Computed values

| formula | symmetry | system | method | remark | result |
|---|---|---|---|---|---|
| monoclinic HfO2 | #14 | vacancy–Y complex (V_O–Y_Hf), charge-state-specific ground-state geometry | r²SCAN | not checked against measurements | relaxation volume (charge -1, Fermi level at the valence band top) 5.0 Å³; relaxation volume (charge -1, Fermi level at the conduction band bottom) 4.1 Å³; slope of the formation energy with tensile biaxial strain in the (001) plane (charge -1, Fermi level at the valence band top) -104 meV/%; slope of the formation energy with tensile strain under uniaxial stress along [100] (charge -1, Fermi level at the valence band top) -57 meV/% |
| monoclinic ZrO2 | #14 | Si–N complex (Si_Zr–N_O), charge-state-specific ground-state geometry | r²SCAN | not checked against measurements | relaxation volume (charge +3, Fermi level at the valence band top) -3.6 Å³; relaxation volume (charge +3, Fermi level at the conduction band bottom) -3.3 Å³; slope of the formation energy with tensile biaxial strain in the (001) plane (charge +3, Fermi level at the valence band top) -16 meV/%; slope of the formation energy with tensile strain under uniaxial stress along [100] (charge +3, Fermi level at the valence band top) 10 meV/% |
| Pt | - | P at a substitutional site (P_Pt) | RPBE | the same calculation in PBEsol missed its lab check | relaxation volume 1.0 Å³; slope of the formation energy with tensile biaxial strain in the (111) plane -10 meV/%; slope of the formation energy with tensile strain under uniaxial stress along [100] (minimum over orientations) -27 meV/%; slope of the formation energy with tensile strain under uniaxial stress along [100] (maximum over orientations) 10 meV/% |
| sinoite (Si2N2O) | - | F–Al complex (F_O–Al_Si), charge-state-specific ground-state geometry | DD-r2SCAN | the pair may not be bound; not checked against measurements | relaxation volume (charge -2, Fermi level at the valence band top) 7.8 Å³; relaxation volume (charge -2, Fermi level at the conduction band bottom) -12.4 Å³; slope of the formation energy with tensile biaxial strain in the (001) plane (charge -2, Fermi level at the valence band top) -84 meV/%; slope of the formation energy with tensile strain under uniaxial stress along [100] (charge -2, Fermi level at the valence band top) -33 meV/% |
| hexagonal La2O3 | - | vacancy–Sr complex (V_O–Sr_La), charge-state-specific ground-state geometry | DD-r2SCAN | not checked against measurements | relaxation volume (charge -1, Fermi level at the valence band top) 9.2 Å³; relaxation volume (charge -1, Fermi level at the conduction band bottom) 8.7 Å³; slope of the formation energy with tensile biaxial strain in the (001) plane (charge -1, Fermi level at the valence band top) -99 meV/%; slope of the formation energy with tensile strain under uniaxial stress along [100] (charge -1, Fermi level at the valence band top, minimum over orientations) -28 meV/%; slope of the formation energy with tensile strain under uniaxial stress along [100] (charge -1, Fermi level at the valence band top, maximum over orientations) -14 meV/% |
| Si | - | Sn–Se complex (Sn_Si–Se_Si), charge-state-specific ground-state geometry | r²SCAN | - | relaxation volume (charge 0) 15.0 Å³; slope of the formation energy with tensile biaxial strain in the (001) plane (charge 0) -115 meV/%; slope of the formation energy with tensile strain under uniaxial stress along [110] (charge 0, minimum over orientations) -71 meV/%; slope of the formation energy with tensile strain under uniaxial stress along [110] (charge 0, maximum over orientations) -37 meV/% |
| InP | - | Si–Cd complex (Si_In–Cd_In), charge-state-specific ground-state geometry | HSE06 | - | relaxation volume (charge 0) -17.4 Å³; slope of the formation energy with tensile biaxial strain in the (001) plane (charge 0, minimum over orientations) 62 meV/%; slope of the formation energy with tensile biaxial strain in the (001) plane (charge 0, maximum over orientations) 74 meV/%; slope of the formation energy with tensile strain under uniaxial stress along [110] (charge 0, minimum over orientations) 29 meV/%; slope of the formation energy with tensile strain under uniaxial stress along [110] (charge 0, maximum over orientations) 36 meV/% |
| α-Al2O3 | #167 | vanadium at an interstitial site, at the global minimum of its migration energy profile | PBEsol | not checked against measurements | relaxation volume (charge +2, Fermi level at the valence band top) 13.7 Å³; relaxation volume (charge +2, Fermi level at the conduction band bottom) 30.1 Å³ |
| bixbyite Y2O3 | - | Si–Ca complex (Si_Y–Ca_Y), charge-state-specific ground-state geometry | DD-r2SCAN | not checked against measurements | relaxation volume (charge 0) -10.4 Å³; slope of the formation energy with tensile biaxial strain in the (001) plane (charge 0, minimum over orientations) 42 meV/%; slope of the formation energy with tensile biaxial strain in the (001) plane (charge 0, maximum over orientations) 138 meV/%; slope of the formation energy with tensile strain under uniaxial stress along [110] (charge 0, minimum over orientations) 1 meV/%; slope of the formation energy with tensile strain under uniaxial stress along [110] (charge 0, maximum over orientations) 58 meV/% |
| ZnO | - | Re dopant on a Zn site (Re_Zn), charge-state-specific ground-state geometry | r²SCAN | not checked against measurements | relaxation volume (charge +3, Fermi level at the valence band top) 18.6 Å³; relaxation volume (charge +3, Fermi level at the conduction band bottom) 23.5 Å³; slope of the formation energy with tensile biaxial strain in the (001) plane (charge +3, Fermi level at the valence band top) -260 meV/%; slope of the formation energy with tensile strain under uniaxial stress along [100] (charge +3, Fermi level at the valence band top) -68 meV/% |
| ordered Hf0.5Zr0.5O2 | #7 | La–C complex (La_Zr–C_O), ordered phase of the alloy, minimum-energy defect configuration at each q | HSE06 | not checked against measurements | relaxation volume (charge 0) 15.7 Å³ |
| CuAu-I ordered In0.5Ga0.5As | - | Fe dopant on a Ga site (Fe_Ga), ordered phase of the alloy, minimum-energy defect configuration at each q | r²SCAN | not checked against measurements | relaxation volume (charge 0) -1.8 Å³; slope of the formation energy with tensile biaxial strain in the (001) plane (charge 0) -1 meV/%; slope of the formation energy with tensile strain under uniaxial stress along [100] of the tetragonal cell (charge 0) 0 meV/% |